Formula & Case & Functional & Remark & Result \\
\hline
Si(100)-(2×1) surface with all dimers doubly occupied by Br (one per dimer atom) & one impact of a neutral 25 eV Ar atom, incident along the normal, on a line that passes 0.93 Å from Br 2.1 Å above the top and 0.70 Å from Si at the top, slab at 0 K, at the moment of the greatest force on the projectile & r2SCAN molecular dynamics & one trajectory, not a mean & force on the projectile 34.7 eV/Å; distance from the projectile to the nearest Br atom 1.70 Å; depth of the projectile (below the host's highest atom, negative above it) -3.27 Å; kinetic energy of the projectile 8.85 eV \\
clean W(110) surface & one impact of a neutral 25 eV H atom, θ$_i$ = 0° from the normal, aim point 0.1 Å off the topmost W, impact parameter b = 0.10 Å (top W) and 1.48 Å (W, 2.1 Å deep), T$_{slab}$ = 0 K, at peak projectile force F$_{max}$ & r2SCAN molecular dynamics & one trajectory, not a mean; leaves out the loss to the electrons, which may be larger & force on the projectile 123.5 eV/Å; distance from the projectile to the nearest W atom 0.81 Å; depth of the projectile (below the host's highest atom, negative above it) -0.80 Å; kinetic energy of the projectile 0.47 eV \\